revPBE run on L11 NiCu, (11-20) facet, 7.5 Å thin film (remark: doubtful: it includes the strain energy of another functional's geometry) finished: E_surf = 1.76 J m-2
DFT-PBEsol run on D023 ZrAl3 [I4/mmm, No. 139], (100) facet, 4.0 Å thin film finished: E_surf = 1.87 J m-2
PET-OMat-S+D3(BJ) (machine-learned potential) run on trigonal Rb2PdC2 [P-3m1, No. 164], (11-20) facet, 10.7 Å thin film finished: E_surf = 0.40 J m-2
SCAN run on monoclinic In2Ga2AlAs5 [Cm, No. 8], (010) facet, 6.1 Å thin film (remark: doubtful: it includes the strain energy of another functional's geometry) finished: E_surf = 0.70 J m-2
MACE-MPA-0 (machine-learned potential) run on orthorhombic ZrGeO4 [Cmmm, No. 65], (010) facet, 10.0 Å thin film finished: E_surf = 1.00 J m-2
PET-MAD-S 1.6 (machine-learned potential) run on cubic SrB6 [Pm-3m, No. 221], (110) facet, 11.9 Å thin film finished: E_surf = 3.25 J m-2
PET-OMAD-S+D3(BJ) (machine-learned potential) run on rhombohedral In2S3 [R-3, No. 148], (11-20) facet, 9.7 Å thin film finished: E_surf = 0.67 J m-2
PW91 run on orthorhombic TaNbAsP [Imm2, No. 44], (100) facet, 10.1 Å thin film (remark: doubtful: it includes the strain energy of another functional's geometry) finished: E_surf = 2.35 J m-2